Computed values

1. orthorhombic CuLaO4Sr (Cmmm, no. 65), -2.4% biaxial strain in the (001) plane: r2SCAN meta-GGA density of states within about 0.4 eV of the Fermi level 0.241 states/eV per atom, energy relative to the unstrained cell 12.42 meV/atom, mean in-plane stress, positive in tension -6.397 GPa
2. trigonal HfN6Ta5 (P-31m, no. 162), on the lattice of Ta5MoN6: DFT-LDA density of states within about 0.4 eV of the Fermi level 0.283 states/eV per atom
3. Cu7GeO8 (Cm): GGA-PBE density of states within about 0.4 eV of the Fermi level 0.557 states/eV per atom
4. monoclinic HfNbO8Ti2 (Cm, no. 8), +0.8% biaxial strain in the (100) plane: r2SCAN meta-GGA (remark: doubtful) density of states within about 0.4 eV of the Fermi level 0.273 states/eV per atom
5. trigonal Cr5FeSe3Te3 (P3m1, no. 156), -0.5% biaxial strain in the (0001) plane: GGA-PBEsol density of states within about 0.4 eV of the Fermi level 0.743 states/eV per atom, spin polarisation near the Fermi level 20.77 %, largest spin moment on one atom 3.191 μB, energy relative to the unstrained cell 0.391 meV/atom, mean in-plane stress, positive in tension -0.586 GPa
6. rhombohedral Nb5P6Ta (R32, no. 155), at 3 GPa: GGA-PBE density of states within about 0.4 eV of the Fermi level 0.281 states/eV per atom
7. HfTi3Si4 (Pm), Pm order with 40% unlike pairs: DFT-LDA density of states within about 0.4 eV of the Fermi level 0.399 states/eV per atom
8. orthorhombic MoNb2S8W (Pmm2, no. 25), +2% biaxial strain in the (010) plane: r²SCAN+rVV10 density of states within about 0.4 eV of the Fermi level 0.361 states/eV per atom, energy relative to the unstrained cell 12.20 meV/atom, mean in-plane stress, positive in tension 5.205 GPa
9. monoclinic Hf2IrSi8Ti5 (Pm, no. 6), +2.4% biaxial strain in the (010) plane: DFT-LDA density of states within about 0.4 eV of the Fermi level 0.519 states/eV per atom
10. monoclinic GePt8Si7 (Pm, no. 6): GGA-PBEsol density of states within about 0.4 eV of the Fermi level 0.260 states/eV per atom
11. Al4Ta3C6 (R-3m), on the lattice of Al4Hf3C6: GGA-PBEsol density of states within about 0.4 eV of the Fermi level 0.221 states/eV per atom
12. hexagonal GeSe (P6_3/mmc, no. 194): SCAN density of states within about 0.4 eV of the Fermi level 0.140 states/eV per atom